Calculated properties

We ran rev-vdW-DF2 on Al(CH₃)₃ on the Rh(211) surface at a hexafluoroacetylacetonate precoverage of 1.7 nm⁻² (1.78 nm² cell, hfac: hexafluoroacetylacetonate) (remark: the layer rearranges into a higher form than its reference, and a lower one may exist; an adsorbed state may be short-lived; it may split as it lands; the layer has a lower arrangement that the search missed; the search may have missed a lower arrangement of the layer) and found that its minimum bond length from adsorbed-species aluminum to surface rhodium is 2.51 angstrom, its minimum bond length from adsorbed-species carbon to surface rhodium is 2.16 angstrom and its longest Al–C bond in the adsorbed species is 2.30 angstrom.

When Ge-site Pd in rutile GeO₂ (using elemental reference phases for the atomic chemical potentials) is calculated with r²SCAN with HSE06 band edges (remark: not checked against measurements), the formation energy for E_F in the middle of the band gap is 4.26 eV and the stable charge state q at midgap E_F is 0.00 e.

When a Si atom (bonded to 1 H at 1.50 Å, 2 O at 1.64 Å and 1 Si at 2.28 Å; bonded to the added H; 0.5 Å into the amorphous SiO2 from the interface) at interstitial H (charge 0; spin moment 1 μB; 0.1 Å into the Si from the interface) in a stack of SiO2 on Si(001) (model 2) is calculated with HSE06 ΔSCF (remark: atoms' shifts narrowly missed their lab check; one small model of the interface; the mean of any spin-split line; the frozen core made Si's shifts 12% too large in test molecules), the Si 2p binding energy shift with respect to the same atom without the defect is -0.09 eV.

We ran r²SCAN ΔSCF on HSE06 geometries on an O atom (bonded to 1 Si at 1.62 Å and 1 Ga at 1.82 Å with an angle of 125°; 2.7 Å from the defect's centre; 1.0 Å into the amorphous SiO2 from the interface at the Ga face (0001) of GaN) at an O vacancy (charge 0; 0.7 Å into the amorphous SiO2 from the interface at the Ga face (0001) of GaN) in a stack of SiO₂/GaN (polar faces) (remark: atoms' shifts narrowly missed their lab check; one small model of the interface) and found that its O 1s binding energy shift with respect to the same atom without the defect is -0.29 eV.

When polar o-HfO₂ (011) (bulk Pmn2_1, free-standing slab, 5 cation layers) (indexed on a 3.4 × 5.1 × 3.8 Å cell, 1 HF adsorbed on each face per 43 Å² cell, faces labelled by the as-cut polarization) is calculated with one-shot HSE06 on r²SCAN+rVV10 orbitals and geometries (remark: not checked against measurements; the film left that phase as it relaxed, and what it became depends on the search; sensitive to the arrangement of H; the k-mesh can miss a band edge), the ionization energy I at the face with positive polarization charge is 8.27 eV, the ionization energy of the negative polar surface is 8.40 eV, the EA (positive polar face) is 2.30 eV, the electron affinity (EA) on the face with negative polarisation charge is 2.43 eV and the theoretical band gap E_g (counting any surface states) is 5.97 eV.

When an O atom (bonded to 1 In, 1 Ga and 1 Zn; 3.20 Å from the defect) at an O vacancy (charge +2; the missing O was bonded to 2 Ga and 1 Zn; nearest metals Zn at 2.2 Å, In at 2.5 Å, Ga at 2.7 Å, Ga at 3.0 Å and Zn at 3.2 Å) in amorphous In-Ga-Zn-O (In:Ga:Zn = 2:3:1) is calculated with r²SCAN (remark: such values missed their lab check; a learned potential made the glass), the C_Q(¹⁷O) is 6.06 MHz and the quadrupole asymmetry parameter η is 0.12.

We ran r²SCAN+rVV10 on the band of the bend of NH bonded to two Si (the higher in wavenumber of 2 such; 3 modes per cell) at the reacting site before the step N-H* + HfI4 → N-HfI3* + HI on β-Si₃N₄(0001) with surface densities of 6.0 nm⁻² for NH₂ and 6.0 nm⁻² for NH (supercell cross-section 1.5 nm²) (remark: such values missed their lab check in r2SCAN+rVV10) and found that its lowest harmonic frequency in the band is 1212 cm⁻¹, its harmonic vibrational frequency of the band's highest mode is 1232 cm⁻¹, its harmonic vibrational frequency for an electric field normal to the surface is 1231 cm⁻¹ and its harmonic IR band position for light polarized parallel to the surface is 1218 cm⁻¹.

We ran GGA-PBEsol on the band of the bend of GeH bonded to Ge and two Si (the higher in wavenumber of 2 such; one mode per cell) at the reacting site after the step O-H* + MoO2Cl2 → O-MoO2Cl* + HCl on Si₀.₅Ge₀.₅(100) with every dimer's Si capped by OH and its Ge by H, the OH groups on alternate sides of the row (supercell cross-section 1.2 nm²) (remark: not checked against measurements; one random arrangement of the alloy; the product may have lower forms) and found that its I_IR per cell (E ⊥ surface) is 0.3 km/mol.

When an O atom (bonded to 1 In and 2 Ga at 1.84 to 2.11 Å) in amorphous In-Ga-Zn oxide (In:Ga:Zn = 1:4:1) (defect-free, quenched sample 3) is calculated with LAK on r²SCAN geometries (remark: such values missed their lab check; a learned potential made the glass), the C_Q(¹⁷O) is 5.46 MHz.

We ran HSE on the H–Ge complex (Hᵢ–Ge(Si)) in alpha-quartz SiO₂ (total magnetic moment 1 μB for q = 0 and 0 μB for q = -1) (remark: it has rearranged away from the named sites; one charge is never the lowest (negative U); such energies were too low in their lab check) and found that its vertical optical emission energy, conduction band to defect, charge 0 before capture is 1.45 eV, its vertical electron photoionization energy of the defect in charge state -1 is 4.88 eV, its classical (Franck-Condon) emission energy for radiative hole capture at charge -1 is 2.95 eV and its optical ionization energy (vertical) for hole detrapping from charge 0 is 6.38 eV.

We ran r²SCAN-D4//ωB97X-D3(BJ) on the gas-phase dissociative ionization e⁻ + Ni(vtms)(CO)3 → Ni(CO)3⁺ + SiMe3(vinyl) + 2 e⁻ (vtms: vinyltrimethylsilane) (remark: not checked against measurements; the double hybrid and the other functionals disagree) and found that its E_th (thermochemical, 0 K) is 9.64 eV.

When the first transition state in the aqueous cleavage of the Si-O bond of SiF3-OAl(OH)3⁻ (a cluster model of a silicate of Al) by HF (3 further explicit waters, etchant at 1 mol/L, associative path; at this point: Si-F forms) is calculated with B3LYP-D4/C-PCM, the length of the Si–O bond to the leaving group is 1.576 angstrom, the absolute value of the imaginary frequency is 118 cm⁻¹, the forming Si–F bond distance is 2.350 angstrom and the angle between the incoming and leaving groups at the reaction center is 85 degrees.

When tetragonal (P42/nmc) Hf₀.₅Zr₀.₅O₂ co-doped with 3.12 at.% Sr and 3.12 at.% W (cation basis) (no applied stress, one SQS realization with cell contents Hf₁₅Zr₁₅SrWO₆₄) is calculated with r²SCAN+rVV10, the volume/cation is 33.65 Å³.

We ran HSE06 ΔSCF on r²SCAN+rVV10 geometries on a surface Zn atom (bonded to 4 O; 1.3 Å below the adsorbate-free surface's top heavy atom; Zn-O 1.95 to 2.03 Å) beside the adsorbed product of the step OH* + AcOH → OAc* + H2O on hydroxylated wz-ZnO(0001) (5.6 μ-OH nm⁻²) (areal coverage of 0.92 per square nanometer) (remark: the slab has an unscreened polarization field; the slab's own field lowers the top's lines by roughly 0.2 eV against the substrate's; its calibration, in a metal, may not carry over; the product may have lower forms) and found that its binding energy E_b of the zinc 2p3/2 level with respect to the vacuum level of the surface without adsorbates (calibrated to one measured line) is 1024.38 eV.

We ran r²SCAN ΔSCF on the Zr–N complex (Zr(Al)–N(O)) in corundum (Al₂O₃) (charge 0, atom: Zr with 1 N at 1.91 Å and 5 O at 2.01 to 2.24 Å, part of the defect) (remark: such values missed their lab check, which had only other elements) and found that its Zr 3d XPS chemical shift vs. Zr on the Al site (q = +1) is -1.60 eV, its Zr 3d BE shift due to initial-state effects, relative to the Zr-on-Al defect at q = +1 is -1.51 eV and its final-state contribution to the Zr 3d core-level shift relative to Zr on the Al site in charge state +1 is -0.09 eV.

We ran DD-PBE0 on HSE06 geometries on the Mg–Cl complex (Mg(Zr)–Cl(O)) in m-ZrO₂ (charge -2, spin 1/2, on the O site with 3 Zr at a mean 2.09 Å, about C1 symmetry, nucleus: Zr with 6 O at 2.12 to 2.29 Å and 1 Cl at 2.48 Å, with the most spin) (remark: hardly checked against measurements for such a metal; much of the isotropic part may be the PAW potential's error; the isotropic part is numerically unsure by about 3 MHz; the orbital term is left out, and may be large; the isotropic part lacks core polarization) and found that its isotropic ⁹¹Zr HFCC is 61.2 MHz.